First-principles data

Crystal, Case, Functional, Remark, net Bader charge of the silicon atom in the ground state [e], "Final-state Bader charge of Si, including the core-hole charge [e]"
bare β-Si3N4(0001), "surface Si atom (bonded to 3 N, and to C of the adsorbate; 0.2 Å below the adsorbate-free surface's top heavy atom) beside reacted SiHMe3 (split into C2H7Si (on N and Si) and CH3 (on Si)), coverage 0.67 per nm²", r2SCAN on r2SCAN+rVV10 geometries, "the surface is metastable, as it has a lower form; other products may be lower", 2.99, 2.61